DFT results

Crystal; Case; Functional; Remark; Orders of magnitude in uptake-rate ratio, TiSi₂(001) over HfO₂, at 150 °C; Orders of magnitude in uptake-rate ratio, TiSi₂(001) over HfO₂, at 250 °C; Orders of magnitude in uptake-rate ratio, TiSi₂(001) over HfO₂, at 350 °C
adsorbate-free C54-TiSi₂(001) with respect to amorphous HfO₂ with 6.7 surface OH groups/nm²; initial uptake of tetrakis(tert-butoxo)hafnium with no inhibitor, precursor at 10 Pa; transition-state theory on rev-vdW-DF2//r2SCAN+rVV10 (no better than guessing on published processes); "this method missed its lab check on sticking probabilities; first steps on ideal surfaces, not a film's selectivity; one patch of a glass that a learned potential made; the slab has a lower form; this approach missed its lab check on selectivity; uptake on TiSi2(001) may be too high"; 0.0; 0.0; 0.3